Simulation summary

[r²SCAN+rVV10] SiO2(101) (α-cristobalite, 4.9 single silanols/nm²), reaction O-AlCl(OH)* + H2O → O-Al(OH)2* + HCl (co-reactant's ligand exchange; following O-H* + AlCl3 → O-AlCl2* + HCl and then O-AlCl2* + H2O → O-AlCl(OH)* + HCl; the grafted Al is bonded to one O and one OH of the surface), slab area 1.63 nm² per cell: zero-point energy correction to the activation barrier from the adsorbed state = 0.01 eV, ΔZPE (separated reactants → transition state) = 0.08 eV, ZPE correction to E_ads (before reaction) = 0.07 eV, zero-point energy correction to the reaction energy (separated reactants to separated products) = -0.06 eV
[r²SCAN+rVV10] hydroxylated m-HfO2(-111) (2.3 terminal OH nm⁻², 2.3 bridging OH nm⁻²), reaction O-H* + Si3H8 → O-SiH2(SiH3)* + SiH4 (first ligand exchange), slab area 1.31 nm² per cell: zero-point energy correction to the activation barrier from the adsorbed state = -0.05 eV, ΔZPE (separated reactants → transition state) = 0.02 eV, ZPE correction to E_ads (before reaction) = 0.06 eV, zero-point energy correction to the reaction energy (separated reactants to separated products) = -0.03 eV
[r²SCAN+rVV10] Si(110):H (1 H per top Si), etch step (*Si)(*SiH)2SiH + H2O(g) + H2O(g) → (*SiH)2SiH(OH) + *SiH + H2O(g) (H2O breaking the Si-Si back bond, with a second H2O as the proton's relay), supercell cross-section 1.25 nm² (remark: the saddle covers only a later part of the step): ZPE correction to the activation energy from the adsorbed state = 0.00 eV, ΔZPE (separated reactants → TS) = 0.12 eV